Task: estimate the PBEsol result for the band of the skeletal bend at CH bonded to two C and Hf (the lower in wavenumber of 2 such; 2 modes per cell) at the reacting site after the step O-Hf(C5H5)(NMe2)2* → O-HfH(C5H5)(NMe2)* + MeN=CH2 (earlier: HfCp(NMe2)3 binds at O-H and loses NMe2 as HNMe2) on OH-terminated α-cristobalite SiO$_2$(101) with 4.9 single Si-OH groups per nm² (1.6 nm² cell) (remark: such values missed their lab check in r2SCAN+rVV10; the product may have lower forms).
Answer: intensity-weighted mean harmonic frequency 614 cm^-1

Task: estimate the RPBE at r²SCAN's lattice result for interstitial H neighboring interstitial H in Si (charge 0, nearly D2d symmetry, local vibrational mode: the 2nd highest of 4, mainly a rattling of the whole H2 molecule).
Answer: ω$_{harm}$ (64-site cell, 1 k-point) 737 cm^-1